With DFT-r2SCAN, we obtain for VGeW in I4mm an E_f of 0.0 eV/atom.